DFT results

We ran r²SCAN on an O atom (bonded to 1 In and 2 Ga; 3.04 Å from the defect) at interstitial H (charge -1; as H on metal; nearest metals In at 1.8 Å, In at 1.9 Å, Zn at 2.6 Å, Ga at 2.8 Å and In at 3.4 Å) in low-density a-InGaZnO4 model with ρ = 5.24 g·cm⁻³ (remark: such values missed their lab check; a learned potential made the glass; usually not the lowest form at this charge; includes a lasting rearrangement of the glass) and found that its quadrupole coupling C_Q of ¹⁷O is 4.75 MHz and its field-gradient asymmetry η is 0.39.